First-principles data

At the r2SCAN level, cleavage fracture on a (111) plane decorated with Rh_Ir substitutional defects in Ir in Fm-3m (3.91 Rh per nm² or 1 per 4 primitive cells of the plane, neutral cell, cut between atomic planes 2.22 Å apart) shows an unrelaxed cleavage energy at full separation of 5.123 J m⁻².
According to PBEsol, w-ZnO with 12.5% Sc and 6.25% compensating vacancies on the cation sublattice (stress-free, one quasi-random Zn39Sc6O48 cell) (remark: not checked against measurements) has a kt2 (electromechanical coupling) of 12.9 %.